Computed values

Crystal; Space group; Functional; dω_max/dP [cm-1/GPa]; Grüneisen parameter of the highest-frequency mode; Lowest mode gamma of vibrations at 50 cm-1 or higher; B_0 [GPa]
DyIrSi; Pnma, orthorhombic; r²SCAN; 3.5; 1.48; 1.36; 155
Ba₃TiSn₂O₉; P3̄m1, trigonal; r²SCAN; 7.8; 1.72; 0.63; 166
Sc₃ZnN; Pm3̄m, cubic; r²SCAN; 8.0; 1.92; 0.1; 113
Ba₂Mn₂OSe₂F₂; I4/mmm, tetragonal; r²SCAN; 9.9; 1.72; 0.11; 62
SnSe₂; Fd3̄m, cubic; r²SCAN+rVV10; 4.0; 0.68; 0.3; 40
Y₃C; Immm, orthorhombic; r²SCAN+rVV10; 5.7; 0.86; -0.3; 58
Zr₂Cu₂In; P4₂/mnm, tetragonal; r²SCAN; 3.5; 1.78; 1.1; 122
LaSi₃N₅; P2₁2₁2₁, orthorhombic; r²SCAN; 5.7; 0.82; 0.16; 174
ThCr2Si2-type BaRh₂As₂; -; r²SCAN; 4.2; 1.40; 0.9; 81
C15b ZrCu₅; -; r²SCAN; 4.5; 1.97; 1.0; 155
LaRhIn5; P4/mmm; r²SCAN; 5.4; 2.20; 1.0; 73
Sr₃EuRhO₆; R3̄c, rhombohedral; r²SCAN; 4.8; 0.97; 0.7; 114